{"formula": "BiAlO3", "sg": "R-3", "case": "neutral O vacancy", "xc": "r2SCAN", "change of the net moment by a vacancy [μB]": 0.00}
{"formula": "Ca15PoS14", "sg": "P63/mmc", "case": "neutral S vacancy", "xc": "r2SCAN", "change of the net moment by a vacancy [μB]": 0.00}
{"formula": "rhombohedral Mg24Pt16Zn9", "sg": "R3m", "case": "neutral Pt vacancy defect", "xc": "r2SCAN", "change of the net moment by a vacancy [μB]": 0.00}
{"formula": "hexagonal NiWN2", "sg": "P6_3/mmc", "case": "neutral N vacancy defect", "xc": "r2SCAN", "change of the net moment by a vacancy [μB]": 0.75}
{"formula": "rocksalt lead monoselenide", "case": "neutral Pb vacancy defect", "xc": "r²SCAN+rVV10", "change of the net moment by a vacancy [μB]": 0.00}
{"formula": "orthorhombic Ti21Ge11", "sg": "Amm2", "case": "neutral Ti vacancy defect", "xc": "r2SCAN", "change of the net moment by a vacancy [μB]": 1.42}
{"formula": "orthorhombic OsPt2Sb2As2Te2", "sg": "Pca2_1", "case": "neutral Sb vacancy defect", "xc": "r²SCAN+rVV10", "change of the net moment by a vacancy [μB]": 0.91}
{"formula": "tetragonal Ni2Pd5", "sg": "I4/mmm", "case": "neutral Ni vacancy defect", "xc": "r2SCAN", "change of the net moment by a vacancy [μB]": -0.55}
{"formula": "hexagonal Li2YPt3", "sg": "P6/mmm", "case": "neutral Pt vacancy defect", "xc": "r2SCAN", "change of the net moment by a vacancy [μB]": 0.00}
{"formula": "rhombohedral Li2Mg2Hf3N6", "sg": "R-3m", "case": "neutral N vacancy defect", "xc": "r2SCAN", "change of the net moment by a vacancy [μB]": 0.00}
{"formula": "Ba2AlTaO6", "sg": "Fm-3m", "case": "neutral O vacancy", "xc": "r2SCAN", "change of the net moment by a vacancy [μB]": 0.00}
{"formula": "Hf3Zr2Nb3N8", "sg": "Cmme", "case": "neutral N vacancy", "xc": "r2SCAN", "change of the net moment by a vacancy [μB]": 0.00}